Task: estimate the PBEsol result for CsTl2InBr4 (cesium thallium indium bromide) in P2/m.
Answer: shear modulus (Hill average) 6.57 GPa, Young's modulus (Hill average) 17.63 GPa, Poisson's ratio (Hill average) 0.342, longitudinal speed of sound in a polycrystal 2.255 km/s and transverse speed of sound in a polycrystal 1.105 km/s

Task: estimate the SevenNet-0 (machine-learned potential) result for intermetallic Pt4Pd3In in I4/mmm.
Answer: shear modulus (Hill average) 47.30 GPa, Young's modulus (Hill average) 131.2 GPa, elastic constant C11 231.5 GPa, elastic constant C12 182.7 GPa, elastic constant C13 173.2 GPa and elastic constant C33 222.5 GPa

Task: estimate the PET-OMat-S (machine-learned potential) result for Ta2Cu in I4/mcm.
Answer: shear modulus (Hill average) 76.26 GPa, Young's modulus (Hill average) 202.6 GPa, elastic constant C11 297.1 GPa, elastic constant C12 166.0 GPa, elastic constant C13 135.2 GPa and elastic constant C33 301.1 GPa

Task: estimate the HSE06+D3(BJ) result for PtTiS2Se2 in P-3m1.
Answer: shear modulus (Hill average) 41.15 GPa, Young's modulus (Hill average) 98.87 GPa, elastic constant C11 177.1 GPa, elastic constant C12 45.71 GPa, elastic constant C13 25.69 GPa and elastic constant C33 49.00 GPa

Task: estimate the PET-MAD-S 1.6 (machine-learned potential) result for intermetallic Pd5In in P-6m2.
Answer: shear modulus (Hill average) 40.60 GPa, Young's modulus (Hill average) 111.2 GPa, elastic constant C11 170.7 GPa, elastic constant C12 114.4 GPa, elastic constant C13 119.4 GPa and elastic constant C33 264.3 GPa

Task: estimate the SevenNet-0 (machine-learned potential) result for TaTiVN3 (tantalum titanium vanadium nitride) in P-6.
Answer: shear modulus (Hill average) 67.90 GPa, Young's modulus (Hill average) 187.6 GPa, elastic constant C11 334.5 GPa, elastic constant C12 223.1 GPa, elastic constant C13 191.1 GPa and elastic constant C33 510.0 GPa

Q: What does PET-OMat-S (machine-learned potential) give for intermetallic ZrNiCuAl in F-43m?
A: The shear modulus (Hill average) is 43.15 GPa, the Young's modulus (Hill average) is 117.2 GPa, the elastic constant C11 is 180.8 GPa, the elastic constant C12 is 117.1 GPa, the elastic constant C44 is 52.82 GPa and the Poisson's ratio (Hill average) is 0.359.

Task: estimate the MACE-MPA-0 (machine-learned potential) result for Be4Zn3CdSe8 (beryllium zinc cadmium selenide) in P1.
Answer: shear modulus (Hill average) 31.64 GPa, Young's modulus (Hill average) 81.62 GPa, highest zone-centre vibration of the computed cell 499.3 cm⁻¹, energy of mixing from BeZnSe2 and BeCdSe2 in the Pna21 structure 5.003 meV/atom, Poisson's ratio (Hill average) 0.290 and longitudinal speed of sound in a polycrystal 4.717 km/s

Task: estimate the PET-OMat-S (machine-learned potential) result for Mg2HfZrN4 in P2/m.
Answer: shear modulus (Hill average) 123.3 GPa, Young's modulus (Hill average) 299.3 GPa, Poisson's ratio (Hill average) 0.214, longitudinal speed of sound in a polycrystal 7.077 km/s, transverse speed of sound in a polycrystal 4.268 km/s and elastic Debye temperature 622.8 K

Task: estimate the rigid-ion Morse (force field) result for Ca2ZnO3 in Immm.
Answer: shear modulus (Hill average) 53.22 GPa, Young's modulus (Hill average) 138.7 GPa, Poisson's ratio (Hill average) 0.303, longitudinal speed of sound in a polycrystal 6.678 km/s, transverse speed of sound in a polycrystal 3.550 km/s and elastic Debye temperature 506.4 K

Task: estimate the SevenNet-0 (machine-learned potential) result for Ti2RuCu in P4/mmm.
Answer: shear modulus (Hill average) 30.04 GPa, Young's modulus (Hill average) 85.26 GPa, Poisson's ratio (Hill average) 0.419, longitudinal speed of sound in a polycrystal 5.412 km/s, transverse speed of sound in a polycrystal 2.020 km/s and elastic Debye temperature 278.8 K

Q: What does PET-MAD-S 1.6 (machine-learned potential) give for LiCuAl2Te4 (lithium copper aluminum telluride) in I-4?
A: The shear modulus (Hill average) is 18.04 GPa, the Young's modulus (Hill average) is 47.07 GPa, the elastic constant C11 is 53.64 GPa, the elastic constant C12 is 31.81 GPa, the elastic constant C13 is 33.41 GPa and the elastic constant C33 is 57.30 GPa.

Q: What does PET-MAD-S 1.6 (machine-learned potential) give for AgSn2Te3 (silver tin telluride) in Immm?
A: The shear modulus (Hill average) is 18.95 GPa, the Young's modulus (Hill average) is 49.56 GPa, the Poisson's ratio (Hill average) is 0.308, the longitudinal speed of sound in a polycrystal is 3.166 km/s, the transverse speed of sound in a polycrystal is 1.669 km/s and the elastic Debye temperature is 179.6 K.

Q: What does PBEsol give for Li2MgHgSb2 (lithium magnesium mercury antimonide) in P-4m2?
A: The shear modulus (Hill average) is 22.40 GPa, the Young's modulus (Hill average) is 56.82 GPa, the elastic constant C11 is 76.14 GPa, the elastic constant C12 is 18.87 GPa and the elastic constant C13 is 28.63 GPa.

Q: What does SevenNet-0+D3(BJ) (machine-learned potential) give for SrAcAlO4 (strontium actinium aluminum oxide) in I4mm?
A: The shear modulus (Hill average) is 72.64 GPa, the Young's modulus (Hill average) is 187.1 GPa, the elastic constant C11 is 227.9 GPa, the elastic constant C12 is 93.90 GPa, the elastic constant C13 is 108.5 GPa and the elastic constant C33 is 249.9 GPa.

Q: What does PET-MAD-S 1.6 (machine-learned potential) give for Hf3ZrPd8 in Immm?
A: The shear modulus (Hill average) is 48.37 GPa, the Young's modulus (Hill average) is 131.2 GPa, the highest zone-centre vibration of the computed cell is 198.0 cm⁻¹, the energy of mixing from HfPd2 and ZrPd2 in the I4/mmm structure is 1.116 meV/atom, the Poisson's ratio (Hill average) is 0.356 and the longitudinal speed of sound in a polycrystal is 4.227 km/s.

Q: What does MACE-MPA-0 (machine-learned potential) give for GaTi4O2S in P-6m2 (remark: doubtful: it relaxed to a cell whose proportions differ from the given one's by over 8%)?
A: The shear modulus (Hill average) is 65.99 GPa, the Young's modulus (Hill average) is 172.9 GPa, the elastic constant C11 is 209.8 GPa, the elastic constant C12 is 103.3 GPa, the elastic constant C13 is 125.4 GPa and the elastic constant C33 is 249.5 GPa.

Q: What does PET-OMAD-S (machine-learned potential) give for ZnCd3SeTe3 in R3m?
A: The shear modulus (Hill average) is 15.54 GPa, the Young's modulus (Hill average) is 41.75 GPa, the elastic constant C11 is 67.90 GPa, the elastic constant C12 is 32.79 GPa, the elastic constant C13 is 30.05 GPa and the elastic constant C33 is 78.22 GPa.

Q: What does PBEsol give for cubic antiperovskite SnBa3O?
A: The shear modulus (Hill average) is 27.52 GPa, the Young's modulus (Hill average) is 67.53 GPa, the elastic constant C11 is 76.72 GPa, the elastic constant C12 is 23.48 GPa, the elastic constant C44 is 28.14 GPa and the Poisson's ratio (Hill average) is 0.227.

Q: What does PET-OMAD-S (machine-learned potential) give for Sn2CuZnP3Sb in P1?
A: The shear modulus (Hill average) is 23.19 GPa, the Young's modulus (Hill average) is 62.34 GPa, the Poisson's ratio (Hill average) is 0.344, the longitudinal speed of sound in a polycrystal is 4.336 km/s, the transverse speed of sound in a polycrystal is 2.113 km/s and the elastic Debye temperature is 247.7 K.

Q: What does PET-OMAD-S (machine-learned potential) give for Pb5S2Se3 in I4/mmm?
A: The shear modulus (Hill average) is 22.73 GPa, the Young's modulus (Hill average) is 59.13 GPa, the elastic constant C11 is 79.91 GPa, the elastic constant C12 is 58.12 GPa, the elastic constant C13 is 10.06 GPa and the elastic constant C33 is 128.1 GPa.

Task: estimate the PET-OMat-S (machine-learned potential) result for VWNbC3 (vanadium tungsten niobium carbide) in Imm2.
Answer: shear modulus (Hill average) 169.6 GPa, Young's modulus (Hill average) 428.3 GPa, Poisson's ratio (Hill average) 0.263, longitudinal speed of sound in a polycrystal 7.367 km/s, transverse speed of sound in a polycrystal 4.180 km/s and elastic Debye temperature 634.5 K

Task: estimate the PET-OMAD-S (machine-learned potential) result for Ti2PtPdGa2 in P-6m2.
Answer: shear modulus (Hill average) 49.37 GPa, Young's modulus (Hill average) 134.0 GPa, elastic constant C11 273.6 GPa, elastic constant C12 142.0 GPa, elastic constant C13 93.77 GPa and elastic constant C33 223.6 GPa

Task: estimate the MACE-MPA-0 (machine-learned potential) result for TaZnGaGe in I-4m2.
Answer: shear modulus (Hill average) 68.55 GPa, Young's modulus (Hill average) 173.6 GPa, elastic constant C11 246.9 GPa, elastic constant C12 169.1 GPa, elastic constant C13 47.53 GPa and elastic constant C33 166.4 GPa